We ran r²SCAN with HSE06 band edges on Co on U's site in Li4UO5 (I4/m) (in the growth that favours it most) and found that its formation energy with the Fermi level at midgap is 2.26 eV.
We ran r²SCAN on AlAuCu2 (I4/mmm) and found that its magnitude of the Au quadrupole coupling constant is 238 MHz and its frequency of the uppermost Au NQR line is 119 MHz.
When non-crystalline SiAsSbS (atomic ratio Si:As:Sb:S = 9:14:10:67) is calculated with a learned potential (remark: the network and its density may be an artifact of the potential), the average coordination number is 2.429.
We ran r²SCAN with spin–orbit coupling on InBi3S6 (R3m) (remark: The undoped crystal's own electrons and holes change the coefficient by 10 μV/K or more up to 10¹⁸ per cm³ at 600 K and up to 10¹⁹ at 900 K, and the second set's often at heavier doping and lower temperature too. Those values, of which some even have their sign reversed, hang on the gap, and on giving electrons and holes the same relaxation time. r2SCAN usually makes a gap too narrow. HSE06 gives these bands a gap of 0.81 eV) and found that its c-axis electrical conductivity per relaxation time σ/τ of the undoped material at 300 K is 6.1e-06 ×10¹⁸ per Ω m s, its c-axis electrical conductivity per relaxation time σ/τ of the undoped material at 600 K is 0.0031 ×10¹⁸ per Ω m s and its c-axis electrical conductivity per relaxation time σ/τ of the undoped material at 900 K is 0.026 ×10¹⁸ per Ω m s.
We ran r²SCAN on α-lead orthovanadate (C2) and found that its one-dimensional r.m.s. amplitude of vibration of lead atoms at 0 K is 0.040 Å, its one-dimensional r.m.s. amplitude of vibration of vanadium atoms at 0 K is 0.041 Å and its one-dimensional r.m.s. amplitude of vibration of oxygen atoms at 0 K is 0.067 Å.
When Pt9MnTa2 (P4/mmm) is calculated with r²SCAN, the EFG Vzz (Ta) is -0.76 ×10²¹ V/m², the magnitude of the Ta quadrupole coupling constant is 58.3 MHz and the frequency of the uppermost Ta NQR line is 12.5 MHz.
When BaIrB (Cmce) is calculated with r²SCAN, the magnitude of the Ir quadrupole coupling constant is 1062 MHz and the frequency of the uppermost Ir NQR line is 535 MHz.
When an YPd3 contact to In2AsP(001) is calculated with r²SCAN with HSE06 band edges (remark: this method failed its lab check), the ΦBn is -0.20 eV and the ΦBp is 0.96 eV.
We ran r²SCAN+rVV10 shifted to the HSE06 gap on C6H12N4OS (P-1) and found that its Abbe number (νd) is 12.
When Pt2IrNi2 (R-3m) is calculated with r²SCAN, the EFG Vzz (Ir) is 4.36 ×10²¹ V/m² and the quadrupole asymmetry parameter for iridium is 0.00.
We ran r²SCAN on InY4Si (P2_1/m) and found that its EFG Vzz (In) is 6.87 ×10²¹ V/m², its quadrupole asymmetry parameter for indium is 0.99, its magnitude of the In quadrupole coupling constant is 128 MHz, its frequency of the uppermost In NQR line is 19.6 MHz, its EFG Vzz (Si) is 2.76 ×10²¹ V/m² and its quadrupole asymmetry parameter for silicon is 0.76.
We ran r²SCAN+rVV10 on PdCuS4 (P-1) and found that its resistivity × MFP, worst axis is 93.1 ×10⁻¹⁶ Ω m².
We ran r²SCAN+rVV10 on TcRb2S3 (C2/m) and found that its DOS effective mass md* of the conduction band is 2.7 m_e, its NC (300 K) is 1.1e+20 cm^-3, its spacing of the two lowest conduction bands in the spin channel of the CBM is 0.14 eV, its mh is 4.5 m_e, its DOS effective mass m*_DOS (holes) is 6.8 m_e and its valence-band effective DOS at 300 K is 4.4e+20 cm^-3.
When Sn_Sb in NbSbO4 (Pna2_1) (growth conditions giving the lowest defect formation energy) is calculated with r²SCAN with HSE06 band edges (remark: further charges may be stable), the formation energy with the Fermi level at midgap is 0.75 eV.
We ran r²SCAN with spin–orbit coupling on p-type conduction in ordered W0.75Mo0.25SeS (P3m1) (remark: The undoped crystal's own electrons and holes change the coefficient by 10 μV/K or more up to 10¹⁹ per cm³ at 900 K, and the second set's often at heavier doping and lower temperature too. Those values hang on the gap, and on giving electrons and holes the same relaxation time. r2SCAN usually makes a gap too narrow. HSE06 gives these bands a gap of 0.95 eV) and found that its peak τ-scaled power factor σS²/τ at 600 K under the constraint abs(S) ≥ 100 μV K⁻¹ is 8.8 ×10¹⁰ W/(m K² s).
When CoAgZn6 (Pmm2) is calculated with r²SCAN with spin–orbit coupling, the magnetocrystalline anisotropy constant is 0.0060 MJ/m³ and the magnetic anisotropy ΔE is 0.0041 meV per magnetic atom.
We ran r²SCAN with spin–orbit coupling on Mn2Y2Ge2C (C2/m) and found that its magnetocrystalline anisotropy constant is 0.085 MJ/m³ and its magnetic anisotropy ΔE is 0.032 meV per magnetic atom.
When BiSeI (bismuth selenoiodide) (Pnma) is calculated with HSE06 with spin–orbit coupling, the S_undoped(600 K) with DOS scattering is -808 uV/K.
We ran r²SCAN+U on TiYSi2O7 (C2) and found that its root-mean-square displacement of silicon atoms along a at 298 K is 0.059 Å, its b-axis RMS displacement of Si at 298 K is 0.064 Å, its rms displacement of Si along c at 298 K is 0.060 Å, its root-mean-square displacement of oxygen atoms along a at 298 K is 0.078 Å, its b-axis RMS displacement of O at 298 K is 0.083 Å and its rms displacement of O along c at 298 K is 0.086 Å.
We ran r²SCAN on AuMg2Ca (Cmcm) and found that its EFG Vzz (Au) is -11.7 ×10²¹ V/m², its quadrupole asymmetry parameter for gold is 0.89, its magnitude of the Au quadrupole coupling constant is 154 MHz and its frequency of the uppermost Au NQR line is 86.7 MHz.
When recoil-free γ-ray resonance absorption by gold-197 in Ga4AuNi3Y2 (P-4m2) is calculated with r²SCAN, the Mössbauer quadrupole splitting of gold is -0.13 mm/s, the EFG Vzz (Au) is -1.18 ×10²¹ V/m² and the quadrupole asymmetry parameter for gold is 0.00.
When ScMn2Pd9 (P4/mmm) is calculated with r²SCAN with spin–orbit coupling, the magnetocrystalline anisotropy constant is -0.096 MJ/m³ and the magnetic anisotropy ΔE is -0.054 meV per magnetic atom.
We ran r²SCAN on the 193Ir Mössbauer spectrum of CrRh2Ir (Ama2) and found that its Mössbauer quadrupole splitting of iridium is 0.50 mm/s, its EFG Vzz (Ir) is 2.97 ×10²¹ V/m² and its quadrupole asymmetry parameter for iridium is 0.74.
When HfHgS2 (P3m1) is calculated with r²SCAN+rVV10, the magnitude of the Hf quadrupole coupling constant is 220 MHz and the frequency of the uppermost Hf NQR line is 47.2 MHz.
We ran r²SCAN+rVV10 on Y2OCl2 (C2/m) and found that its O local moment is 0.03 Bohr magnetons.
When ordered BaIrSn0.5Si0.5 (P4mm) is calculated with r²SCAN+rVV10, the average volume per atom is 29.3 Å³/atom.
When W4Gd2O15 (P2_1/c) (absolute temperature 300 K) is calculated with r²SCAN, the four-phonon scattering as a percentage of all scattering of heat-carrying phonons is 8 and the tunnelling contribution as a percentage of thermal conductivity is 25.
When FeSr3N3 (P6_3/m) is calculated with r²SCAN with spin–orbit coupling, the local orbital moment on N for spin quantisation along the c axis is 0.003 Bohr magnetons, the mL(Fe) with spins along the a direction is 0.025 Bohr magnetons and the mL(N) with spins along the a direction is 0.001 Bohr magnetons.
We ran r²SCAN+rVV10 on C10H16Cl3N5Os (C2/c) and found that its EFG Vzz (Os) is 29.1 ×10²¹ V/m², its quadrupole asymmetry parameter for osmium is 0.93, its magnitude of the Os quadrupole coupling constant is 605 MHz and its frequency of the uppermost Os NQR line is 343 MHz.
When EuB4O7 (europium(II) tetraborate) (Pmn2_1) is calculated with r²SCAN+U, the mean-field ordering temperature is 1.1 K, the Weiss constant θ is 1.1 K, the magnon band width is 0.15 meV and the spin-wave stiffness is 0.37 meV Å².
We ran r²SCAN on InIrCa2N (P4/mmm) and found that its magnitude of the Ir quadrupole coupling constant is 768 MHz and its frequency of the uppermost Ir NQR line is 384 MHz.
We ran r²SCAN+rVV10 on TaAs(001) (I4_1md)/As2O5(100) (P2_12_12_1) (remark: this method failed a lab check: work of separation) and found that its work of separation is 2.77 J/m2.